cadmium selenide(110) surface (space group F-43m), 19.5 Å slab, relaxed in the 1×1 cell, cut between atomic planes 2.17 Å apart, with Cd and Se outermost on both sides, for the Cd atom 2.23 Å below the outermost atom by r²SCAN → vertical shift from the bulk lattice site (positive towards the vacuum) 0.12 angstrom, magnitude of the lateral shift from the unrelaxed bulk position 0.00 angstrom, Bader effective charge Q 0.78 e, shortest Cd-Se interatomic distance 2.631 angstrom
tungsten (space group Im-3m), kink in the [001]-directed step bounding the (110) terrace, unreconstructed, from the vicinal (14 7 -1) surface with kinks 11.0 Å apart and terraces 6.7 Å wide, mean over the W atoms with 13 neighbours within 3.28 Å by GGA-PBEsol → z − z_bulk (z along the outward normal of the vicinal surface) 0.02 angstrom, mean signed deviation of bond lengths from their bulk values -0.5 %, εd − EF (occupied states only) -3.06 eV
titanium trialuminide(001) surface (space group I4/mmm), D022 structure, 17.1 Å slab, relaxed in the 1×1 cell, cut between atomic planes 2.14 Å apart, with Al outermost on one side and Ti and Al on the other, on the side cut with Al outermost, for the Ti atom 1.98 Å below the outermost atom by r²SCAN (remark: r2SCAN probably overstates the clean faces' magnetism) → vertical shift from the bulk lattice site (positive towards the vacuum) 0.01 angstrom, magnitude of the lateral shift from the unrelaxed bulk position 0.00 angstrom, Bader effective charge Q 0.82 e, shortest Ti-Al interatomic distance 2.704 angstrom, local magnetic moment 0.01 Bohr magnetons
platinum (space group Fm-3m), kink in a close-packed, triangular-microfaceted step of type B bounding the (111) terrace, unreconstructed, from the vicinal (13 15 7) surface with kinks 9.7 Å apart and terraces 8.0 Å wide, for the Pt atom with 10 neighbours within 3.32 Å by GGA-PBEsol → z − z_bulk (z along the outward normal of the vicinal surface) 0.17 angstrom, mean signed deviation of bond lengths from their bulk values 0.4 %, εd − EF (occupied states only) -2.90 eV
tantalum (space group Im-3m), kink in the [001]-directed step bounding the (110) terrace, unreconstructed, from the vicinal (14 7 -1) surface with kinks 11.5 Å apart and terraces 7.0 Å wide, mean over the Ta atoms with 8 neighbours within 3.41 Å by GGA-PBEsol → z − z_bulk (z along the outward normal of the vicinal surface) -0.28 angstrom, mean signed deviation of bond lengths from their bulk values -3.8 %, εd − EF (occupied states only) -1.58 eV
aluminum nitride(100) surface (space group F-43m), 19.7 Å slab, relaxed in the 1×1 cell, cut between atomic planes 1.09 Å apart, with N outermost on one side and Al on the other, on the side cut with N outermost, for the outermost N atom by r²SCAN (remark: may depend on the slab's thickness) → vertical shift from the bulk lattice site (positive towards the vacuum) -0.15 angstrom, magnitude of the lateral shift from the unrelaxed bulk position 0.21 angstrom, Bader effective charge Q -1.27 e, shortest N-Al interatomic distance 1.814 angstrom, local magnetic moment 0.97 Bohr magnetons
tantalum nitride(111) surface (space group Fm-3m), 17.8 Å slab, relaxed in the 1×1 cell, cut between atomic planes 1.27 Å apart, with Ta outermost on one side and N on the other, on the side cut with N outermost, for the Ta atom 0.84 Å below the outermost atom by r²SCAN (remark: in r2SCAN the structure is unstable, or nearly so, even before it's strained; may depend on the slab's thickness; the slab may have begun to change phase, so it may depend on the thickness; the clean faces are a reconstruction, which may need heat to form; the slab has begun to turn into another phase) → vertical shift from the bulk lattice site (positive towards the vacuum) 0.47 angstrom, magnitude of the lateral shift from the unrelaxed bulk position 1.78 angstrom, Bader effective charge Q 2.31 e, shortest Ta-N interatomic distance 1.981 angstrom
Hf (space group P63/mmc), (0001) surface, 20.1 Å slab, relaxed in the 1×1 cell, cut between atomic planes 2.52 Å apart, for the outermost Hf atom by r²SCAN (remark: r2SCAN probably overstates the clean faces' magnetism) → vertical shift from the bulk lattice site (positive towards the vacuum) -0.08 angstrom, magnitude of the lateral shift from the unrelaxed bulk position 0.00 angstrom, Bader effective charge Q -0.15 e, minimum Hf-Hf distance 3.009 angstrom, local magnetic moment 0.43 Bohr magnetons
Ni2Al3 (space group P-3m1), (10-10) surface, D513 structure, 17.3 Å slab, relaxed in the 1×1 cell, cut between atomic planes 1.16 Å apart, with Al outermost on one side and Ni and Al on the other, on the side cut with Al outermost, for the outermost Al atom by r²SCAN → vertical shift from the bulk lattice site (positive towards the vacuum) -0.07 angstrom, magnitude of the lateral shift from the unrelaxed bulk position 0.31 angstrom, Bader effective charge Q 1.26 e, shortest Al-Ni interatomic distance 2.289 angstrom
magnesium(01-12) surface (space group P63/mmc), 16.9 Å slab, relaxed in the 1×1 cell, cut between atomic planes 0.63 Å apart, for the Mg atom 1.75 Å below the outermost atom by r²SCAN → vertical shift from the bulk lattice site (positive towards the vacuum) 0.05 angstrom, magnitude of the lateral shift from the unrelaxed bulk position 0.03 angstrom, minimum Mg-Mg distance 3.121 angstrom
silica(101) surface (space group P41212), α-cristobalite structure, 16.1 Å slab, relaxed in the 1×1 cell, cut between atomic planes 0.43 Å apart, with O outermost on both sides, for the O atom 1.16 Å below the outermost atom by r²SCAN (remark: may depend on the slab's thickness; the slab may have begun to change phase, so it may depend on the thickness; the clean faces are a reconstruction, which may need heat to form) → vertical shift from the bulk lattice site (positive towards the vacuum) 0.47 angstrom, magnitude of the lateral shift from the unrelaxed bulk position 1.23 angstrom, Bader effective charge Q -1.62 e, shortest O-Si interatomic distance 1.615 angstrom
GaP (space group F-43m), (111) surface, 18.9 Å slab, relaxed in the 1×1 cell, cut between atomic planes 2.36 Å apart, with Ga outermost on one side and P on the other, on the side cut with Ga outermost, for the P atom 0.71 Å below the outermost atom by r²SCAN (remark: may depend on the slab's thickness) → vertical shift from the bulk lattice site (positive towards the vacuum) 0.04 angstrom, magnitude of the lateral shift from the unrelaxed bulk position 0.00 angstrom, Bader effective charge Q -0.88 e, shortest P-Ga interatomic distance 2.335 angstrom, local magnetic moment 0.02 Bohr magnetons